DFT results

| formula | space group | system | method | remark | result | experimental value |
|---|---|---|---|---|---|---|
| TiRhPtCu | Pmmm | at 1.5 GPa | SG4 | - | volume 13.5 A^3/atom | - |
| trigonal Hg₂Be₄Se₃Te₃ | P3m1 | - | SG4 | - | volume 23.0 A^3/atom | - |
| trigonal Zr₆Ge₂N | P-31m | (11-20)-plane biaxial strain: +2% | HSE06 | - | calculated band gap E_g 0.00 eV | - |
| NiMoF6 | R-3 | - | PBEsol+SOC | doubtful: the gap is so narrow that the bands may be crossed or inverted | calculated lowest direct bandgap 0.023 eV | - |
| TiTa2NiAl8 | Fmmm | Fmmm order with 100% unlike pairs | r²SCAN | - | volume 15.2 A^3/atom | - |
| PdAg | Pmmn | - | rev-vdW-DF2 | doubtful: the average over energy may be far from the value at the Fermi level itself, and can even change the other way | electronic DOS in a window of about ±0.2 eV centered on the Fermi energy 0.639 states/eV per atom | - |
| SrLiSb | P63/mmc | - | optPBE-vdW | without LO-TO splitting | highest phonon wavenumber at q = 0 (without LO–TO splitting) 359 1/cm | - |
| tetragonal Ni₂Al₃ | I4/mmm | - | MACE-MPA-0 (machine-learned potential) | - | bulk modulus K 152 GPa | - |
| cubic W₃Pb | Pm-3n | (111)-plane biaxial strain: +1% | PBEsol | - | volume 17.2 A^3/atom | - |
| alpha-SnSe | Pnma | uniaxial [001] strain of +1.5%, laterally clamped | vdW-DF-C09 | - | calculated band gap E_g 0.71 eV | unstrained SnSe (orthorhombic, Pnma): band gap 0.9 eV |
| tetragonal NaAlSiSe₄ | I-4 | lattice fixed to that of NaAlSiS₄ | HSE06 | - | average distance from each atom to its closest neighbor 2.336 angstrom; average nearest-neighbor distance at the 2-coordinate Se site 2.303 angstrom | - |
| orthorhombic Cd₂Sn₂Se₃Te | Amm2 | - | HSE06 | - | calculated band gap E_g 0.00 eV | - |